{"compound": "tetragonal SbSc₄Te₃", "space_group": "I4/mmm", "system": "(100) surface plane, d_slab = 5.8 Å", "method": "r2SCAN", "remark": "doubtful", "average DOS within approximately ±0.2 eV of the Fermi level [states/eV per atom]": 0.668}